| compound | space group | method | average volume per atom [Å^3/atom] |
|---|---|---|---|
| tetragonal KNaBaH4 | #107 | rev-vdW-DF2 | 17.9 |